{"compound": "omega-titanium", "method": "r2SCAN meta-GGA", "remark": "without LO-TO splitting", "highest Γ-point phonon frequency [cm^-1]": 235}
{"compound": "MgGeN2", "space_group": "R3m", "method": "PET-MAD-S 1.6 (machine-learned potential)", "remark": "without LO-TO splitting", "highest Γ-point phonon frequency [cm^-1]": 854}
{"compound": "beta-tin", "space_group": "I4₁/amd", "system": "pressurized to 1 GPa", "method": "DFT-LDA", "remark": "without LO-TO splitting", "highest Γ-point phonon frequency [cm^-1]": 141, "observed": "Sn (β-Sn, I41/amd) at ambient pressure: highest zone-centre phonon = 132.5 cm⁻¹ (Γ5 mode, neutron scattering)"}
{"compound": "TaMoN2", "space_group": "P63/mmc", "method": "PET-OMat-S (machine-learned potential)", "remark": "without LO-TO splitting", "highest Γ-point phonon frequency [cm^-1]": 655}